Calculated properties

| Compound | Space group | Case | Functional | Remark | Result |
|---|---|---|---|---|---|
| amorphous GeSe | - | one H2O molecule, at one cell's lowest site, centred 3.1 Å from the nearest atom of the undisturbed glass, closest contact O to Ge 3.01 Å, at rest | r²SCAN+rVV10 | a learned potential made the glass | net AIM charge on the molecule -0.02 e; largest bond distance within the molecule 0.972 angstrom; maximum host-atom displacement 0.09 angstrom; glass strain energy 0.03 eV |
| amorphous In-Ga oxide (In:Ga = 1:2) | - | In atom (neighbours O at 2.02, 2.07, 2.28, 2.28, 2.32 and 2.56 Å; nearest metal In at 3.07 Å; 3.96 Å from the defect) at an O vacancy (charge +2; the missing O was bonded to 1 In and 3 Ga; nearest metals Ga at 1.8 Å, Ga at 2.3 Å, In at 2.8 Å, Ga at 3.2 Å and Ga at 3.5 Å) | DFT (r2SCAN) | such values missed their lab check, which had only other elements; a learned potential made the glass | C_Q(¹¹⁵In) -415 MHz; η (EFG) 0.20 |
| MgO | Fm-3m | Tc on Mg's site, net spin 2 μB at charge +3 and 3 μB at charge +2 | hybrid DFT (HSE06) | such values missed their lab check | spectral width of the emission at T = 0 K (e⁻ capture, initial q = +3) 0.72 eV |
| hexagonal InN (P63mc) in which Sn substitutes for 1.39% of the In (dopant concentration 4.5×10²⁰ cm⁻³) | - | periodic dopants in charge state q = 0, undoped lattice parameters from r2SCAN, w/o SOC | TASK on r²SCAN geometries | not checked against measurements | Fermi energy measured from the bottom of the conduction band 1.177 eV |
| monolayer GaSe on a polar monolayer of CuBiP2Se6 | - | √3×√3 on 1×1 cells, rotated by 30°, the polar layer strained to fit, the polar layer's dipole towards GaSe, which lies on its side with the Cu | rev-vdW-DF2 | not checked against measurements | valence band edge referenced to the upper vacuum level -5.681 eV; E_CBM − E_vac (top side) -4.536 eV |
| elementary step WO2Cl2* → WOCl2* + O* on the Si termination of tetragonal WSi2(112) at 5.6 nm⁻² I precoverage | - | lateral cell area: 1.24 nm² | rev-vdW-DF2 | this method missed its lab check on clean surfaces' barriers; the surface itself rearranges; the layer rearranges into a lower form than its reference; an adsorbed state may be short-lived; counts from the reactant's rearranged layer; the top may be too high, as its layer is in a higher form than the reactant's; may include a further rebuilding of the surface | forward activation barrier from the adsorbed reactant 0.73 eV |
| In-Zn-O in the amorphous phase (In:Zn at. ratio 5:1) | - | In atom (bonded to 5 O at 2.07 to 2.37 Å), quenched sample no. 4, free of defects | LAK on r²SCAN geometries | such values missed their lab check, which had only other elements; a learned potential made the glass | C_Q(¹¹⁵In) -190 MHz |
| zirconium disilicide | Cmcm | S interstitial (S_i), most stable configuration, S chemical potential from H2S (reactant) and H2 (product) | r²SCAN+rVV10 on rescaled r²SCAN geometries | not checked against measurements | dissolution energy neglecting zero-point vibrations 3.23 eV; heat of solution with the ZPE correction calculated in r2SCAN 3.13 eV |
| a-In–Ga–Zn–O with cation ratio In:Ga:Zn = 2:3:1 | - | Zn atom (bonded to 4 O; to 5 O without the defect; 2.21 Å from the defect) at an O vacancy (charge 0; the missing O was bonded to 2 Ga and 1 Zn; nearest metals Ga at 0.9 Å, Ga at 2.0 Å, Zn at 2.2 Å, Zn at 2.9 Å and Ga at 3.2 Å) | LAK on r²SCAN geometries | such values missed their lab check; a learned potential made the glass; includes a lasting rearrangement of the glass | C_Q(⁶⁷Zn) 11.4 MHz |
| Nb2O5 (amorphous) | - | reaction Nb-O + H2S → Nb-SH + H-O of one molecule with one Nb-O bond, single reaction site picked for a low TS: breaking bond 3.39 Å, first shell of attacked Nb 5 O, first shell of leaving O 2 Nb, angles to the bond at leaving atom 113° and 134° | transition-state theory on r²SCAN+rVV10 | not checked against measurements; a learned potential made the glass; other bonds change too; may be several orders of magnitude too high; the search is unsure in glasses with a metal; rough, as the saddle's unstable mode wasn't resolved; the attacked bond doesn't fully break; a higher saddle may lie on the way; no tunnelling or back reaction | log₁₀ of the elementary-step rate constant in s⁻¹ once the molecule has reached the bond, at 25 °C 9.8 |
| In-Ga-O in the amorphous phase (In:Ga at. ratio 2:1) | - | Ga atom (bonded to 5 O; 3.88 Å from the defect) at an O vacancy holding one H (charge +1; as H on metal; the missing O was bonded to 4 In; nearest metals In at 2.0 Å, In at 2.3 Å, In at 2.4 Å, In at 2.5 Å and In at 3.3 Å) | HSE06 on r²SCAN geometries | such values missed their lab check; a learned potential made the glass; includes a lasting rearrangement of the glass | ⁷¹Ga QCC (C_Q) -9.8 MHz |
| single-layer WSe2 | - | one impact of a neutral 25 eV Ar atom, incidence 0° from the normal, target 0.1 Å from the outermost W, straight path 1.84 Å and 1.87 Å from two Se atoms at the top, T_slab = 0 K, depth counted down from the host's highest atom, negative above | r²SCAN molecular dynamics | one trajectory, not a mean | projectile KE after 45.4 fs 0.14 eV; projectile KE after 63.8 fs 4.52 eV; projectile KE after 77 fs 5.60 eV; projectile KE after 89.3 fs 5.93 eV; projectile KE after 101.4 fs 6.02 eV; projectile KE after 113.5 fs 6.03 eV |
| m-hafnium oxide | - | La-Cu pair (La_Hf–Cu_i), lowest-energy structure taken separately for each charge | DFT (r2SCAN) | not checked against measurements | relaxation volume in charge state 0 17.4 Å^3; slope of the defect formation energy versus biaxial strain in the (001) plane (tensile positive) for charge state 0 -393 meV/%; dE_f/dε (uniaxial stress ∥ [100], tensile ε > 0, q = 0) -111 meV/% |
| HfZrO4 | Pc | Ta on Hf's site next to a vacancy of O, polar orthorhombic phase, Hf and Zr in alternate (001) planes, charge 0, spin 1/2, on the O site with 2 Hf and 2 Zr at a mean 2.19 Å, about C1 symmetry, nucleus: O with 2 Hf at 2.03 to 2.13 Å and 1 Zr at 2.16 Å, 3.5 Å from the atom with the most spin | hybrid DFT (HSE06) | - | integrated p spin density inside the atomic PAW sphere 0.006 electrons |
| (110)-oriented BaTiO3/BaZrO3 perovskite superlattice | - | cation planes per layer: 1 and 1 alternating, stress: 0, space group: P4mm, axes: pseudocubic, a ≤ b | DFT (LDA) | not checked against measurements | average Ti polar off-centering along a 0.000 angstrom; mean polar off-centring of titanium along the b axis 0.000 angstrom; mean Ti polar displacement along the c axis 0.202 angstrom |
| β-silicon nitride | - | O-O pair (O_i–O_i), total spin moment of 0 μB in the -2 charge state and 1 μB in the -3 charge state, with a metastable structure in the -2 charge state | HISS | a lower electronic state was found; one charge is never the lowest (negative U); the pair isn't bound at some charges; such values missed their lab check | reorganization energy in charge state -2, from the optimized geometry of charge state -3 3.03 eV; electron–phonon coupling strength (Huang–Rhys factor) in charge state -2, from the geometry of charge state -3 45; effective phonon energy at charge -2, -2/-3 configuration coordinate 64 meV; effective phonon energy at charge -3, -2/-3 configuration coordinate 43 meV; emission FWHM at 0 K for hole capture in charge state -3 0.49 eV |
| the gas-phase dissociative ionization e⁻ + FeBr2(CO)2 → FeBr(CO)2⁺ + Br + 2 e⁻ | - | - | CCSD(T)//ωB97X-D3(BJ) | not checked against measurements | thermochemical threshold at 0 K 10.59 eV |
| intermediate in the aqueous cleavage of the Ge-Ge bond of GeH2(GeH3)-GeH3 (a cluster model of germanium) by HF2⁻ | - | 4 further explicit waters, etchant at 1 mol/L, direct path with no adduct; at this point: with the bond broken and a new group on the center | ωB97M-V/SMD//B3LYP-D4 | - | Ge–Ge(leaving group) Wiberg bond index 0.08; net atomic charge of the germanium centre from intrinsic atomic orbitals 0.66 e; IAO-derived partial atomic charge on the Ge being displaced -0.31 e; Wiberg bond index of the newly formed Ge–F bond 0.48 |
| In-Ga-O in the amorphous phase (In:Ga at. ratio 3:1) | - | O atom (bonded to 2 In and 1 Ga; 3.21 Å from the defect) at interstitial H (charge -1; as a hydroxyl; nearest metals Ga at 2.7 Å, Ga at 2.7 Å, In at 2.8 Å, In at 2.8 Å and Ga at 3.2 Å) | DFT (r2SCAN) | such values missed their lab check; a learned potential made the glass; metals trap two of the electrons, and in HSE06 such forms are almost never as stable as charge +1; includes a lasting rearrangement of the glass | ¹⁷O quadrupole coupling constant (C_Q) 5.06 MHz; η (EFG) 0.33 |
| a single Ga adatom on bare θ-TaN(0001), ending in Ta | - | - | r²SCAN+rVV10 | this method missed its lab check on barriers; the slab's magnetism may be an artefact | ΔE_hop, easy direction 0.275 eV |
| V_O + H near the interface of m-HfO2(001) on amorphous SiO2 | - | 2.0 Å from interface 1 on the amorphous SiO2 side | HISS | one site in one model; a nearby site is lower; a lower state of another sort isn't counted; includes a wider rearrangement of the stack; not checked against measurements | detachment energy of hydrogen as a free atom, with the charge state staying at 0 1.89 eV; binding energy (positive if bound) relative to a free H atom (Fermi level at the CBM of monoclinic HfO2) 4.03 eV |
| O dangling bond (backed by one Si) with Cl in place of the O near the interface of SiO2 on Si(110) | - | 5.8 Å from interface 1 on the amorphous SiO2 side | HISS | one site in one model; not checked against measurements | passivation energy relative to molecular Cl2 and O2, E_F at Si mid-gap, negative when exothermic -0.41 eV |
| HF-modified H-Si(110) (originally one H on each top Si, 2.4 HF/nm² added) | - | recoil ejection of H from the surface, individual trajectory of hydrogen recoiling perpendicularly outward from 0.70 Å below the slab's highest atom, initial kinetic energy 3.897 eV, 1 H–Si bond to the surface, 0 K, 1.25 nm² cell | r²SCAN molecular dynamics | - | max. H restoring force 2.92 eV/Å; displacement of H along the outward surface normal at the maximum restoring force 0.62 angstrom; zenith angle of the direction of travel as the ejected H clears the surface 33 °; tangential kinetic energy of the hydrogen atom as it breaks free of the surface 0.08 eV; lattice kinetic energy as the departing H atom clears the slab 0.04 eV; largest substrate-atom displacement u_max at the instant the emitted H gets clear 0.08 angstrom |
| hydroxylated α-Al2O3(1-102) (4.1 terminal OH/nm², 4.1 bridging OH/nm²) | - | Si atom (in C3H9Si; bonded to 3 C, and to O of the surface) of reacted SiMe3Cl (split into C3H9Si (on O) and Cl (on Al)), θ = 0.82 nm⁻² | PBEsol ΔSCF on r²SCAN+rVV10 geometries | its lab check passed, but had no case like this; other products may be lower | Si 2p3/2 BE (vs. E_vac of the adsorbate-free surface, one-point calibration to experiment) 106.21 eV |
| shorted FeCAP made of (001)-oriented Pca21 Hf0.5Zr0.5O2 and (111)-oriented, titanium-terminated TiN electrodes | - | 8 cation planes thick, ordered alloy, rock-salt TiN strained to fit the film, single domain, polarization counted from cubic fluorite, with Al in place of all the outermost cations and 1/2 O removed for each outermost cation at its top interface | spin-polarized r²SCAN+rVV10 on geometries relaxed without spin | not checked against measurements; an interface reacted | energy difference between polarization states (up minus down) -0.50 J/m2 |
| InGaZnO4 in a low-density amorphous state at 5.24 g/cm³ | - | O atom (bonded to 2 Ga and 2 Zn; to 2 Ga and 1 Zn without the defect; 3.22 Å from the defect) at an O vacancy with one H 2.4 Å away (charge -1; as H on metal; the missing O was bonded to 1 Ga and 2 Zn; the metals nearest to the vacant site are Zn at 1.5 Å, Ga at 1.6 Å, Zn at 1.6 Å, Zn at 3.5 Å and Ga at 3.6 Å) | LAK on r²SCAN geometries | such values missed their lab check; a learned potential made the glass; metals trap two of the electrons, and in HSE06 such forms are almost never as stable as charge +1 | ¹⁷O quadrupole coupling constant (C_Q) 3.23 MHz |
| a-In–Ga–Zn–O with cation ratio In:Ga:Zn = 1:1:4 | - | Zn atom (bonded to 4 O; 3.81 Å from the defect) at an O vacancy holding two H (charge +2; as one H on metal and a hydroxyl; the missing O was bonded to 1 In, 1 Ga and 2 Zn; nearest metals Ga at 1.9 Å, Zn at 2.0 Å, In at 2.6 Å, Ga at 3.3 Å and Zn at 3.5 Å) | HSE06 on r²SCAN geometries | such values missed their lab check; a learned potential made the glass; the structure isn't a minimum in HSE06 | C_Q(⁶⁷Zn) -25.9 MHz |
| bare Ir(111) | - | band of the antisymmetric Si-C stretch of CH3 bonded to Si (mixed with the rock of CH3 bonded to Si; one mode per cell) at the reacting site after the step SiMe3* → SiMe2* + Me* (earlier: SiMe3(NMe2) dissociates at its bond to NMe2), 1.0 nm² cell | DFT (PBEsol) | not checked against measurements; the product may have lower forms | surface-normal component of the infrared intensity per cell 0.0 km/mol |
| reaction Rh(acac)(cod)* → Rh(cod)* + acac* on Rh(111) precovered with 5.1 O per nm² | - | 1.57 nm² cell, acac: acetylacetonate, cod: 1,5-cyclooctadiene | RPBE//rev-vdW-DF2 | DFT didn't follow the whole path; the clean surface's value is doubtful | difference in gas-referenced transition-state energy between the covered and clean surfaces (covered − clean) 1.10 eV |
| α-cristobalite SiO2(101) surface with 4.9 single silanol groups per nm² | - | band of the antisymmetric deformation of CH3 bonded to N (mixed with the umbrella of CH3 bonded to N; 12 modes per cell) at the reacting site after the step La-O-H* + Hf(NMe2)4 → La-O-Hf(NMe2)3* + HNMe2 (earlier: LaCp3 binds at O-H and loses Cp as CpH, then H2O replaces the grafted group's Cp with OH, releasing CpH (twice)), A_cell = 1.6 nm² | DFT (PBEsol) | not checked against measurements; another conformer than in r2SCAN+rVV10; other bonds also changed, which the equation doesn't show; the product may have lower forms | surface-normal component of the infrared intensity per cell 25 km/mol |
| a-Ga2O3 | - | H atom (neighbours Ga at 1.59 Å (which has 3 O), Ga at 2.15 Å (4 O); nearest O at 2.50 and 2.64 Å) at an O vacancy holding one H (charge +1; as H on metal; the missing O was bonded to 3 Ga; nearest metals Ga at 2.0 Å, Ga at 2.0 Å, Ga at 2.2 Å, Ga at 3.1 Å and Ga at 3.3 Å) | HSE06 on r²SCAN geometries | such values missed their lab check, which had only other elements; a learned potential made the glass | ²H quadrupole coupling C_Q (eQV_zz/h) 0.070 MHz; η (EFG) 0.20 |
| Cr-doped wurtzite GaN with Cr on 4.17% of cation sites | - | zero external stress, random alloy modelled by one Ga46Cr2N48 SQS | r²SCAN+rVV10 | the gap is narrow, which makes responses unsure | effective polar phonon frequency perpendicular to the c axis 552 cm^-1; effective polar-mode frequency along the c-axis 531 cm^-1 |